Calculations on a pair of neutral S and Cr atoms in vacuum (lowest unrestricted SCF solution located) with scalar-relativistic r2SCAN (remark: spin-contaminated, so the true ground state's may differ) yield a 2M_S at R = 2 Å of 4. Calculations on a pair of neutral Zr and Xe atoms in vacuum (lowest unrestricted SCF solution located) with scalar-relativistic ωB97M-V (remark: unlike r2SCAN's) yield a 2M_S at R = 0.6 Å of 2, a 2M_S at R = 1.3 Å of 0.00, a 2M_S at R = 1.5 Å of 2, a 2M_S at R = 1.6 Å of 2, a 2M_S at R = 2.2 Å of 2 and a 2M_S at R = 2.4 Å of 2. Calculations on a pair of neutral Fe and Cu atoms in vacuum (lowest unrestricted SCF solution located) with scalar-relativistic r2SCAN yield a 2M_S at R = 0.25 Å of 1, a 2M_S at R = 0.3 Å of 1, a 2M_S at R = 0.35 Å of 1, a 2M_S at R = 0.4 Å of 3, a 2M_S at R = 0.45 Å of 1 and a 2M_S at R = 0.6 Å of 3. Calculations on a pair of neutral Ag and Ba atoms in vacuum (lowest unrestricted SCF solution located) with scalar-relativistic r2SCAN yield a 2M_S at R = 0.9 Å of 1, a 2M_S at R = 1 Å of 1, a 2M_S at R = 1.1 Å of 1, a 2M_S at R = 1.2 Å of 1, a 2M_S at R = 1.3 Å of 1 and a 2M_S at R = 1.4 Å of 1.